We ran DFT (PBEsol) on Pt4NiCu5 in C2/m and found that its formation energy from the elements is -0.10 eV/atom.

When MnZnF4 in C2/c is calculated with HSE06 hybrid DFT, the calculated bandgap is 4.10 eV.

When vanadium boride (V₃B₄) in Immm, orthorhombic is calculated with DFT (PBEsol), the D(E) averaged from about 0.2 eV below to about 0.2 eV above EF is 0.405 states/eV per atom.

We ran PBEsol+D3(BJ) on Cl₂H₄K₃Rb₃ in C2, monoclinic (remark: doubtful) and found that its mh* (harmonic average over directions) is 2.461 m0.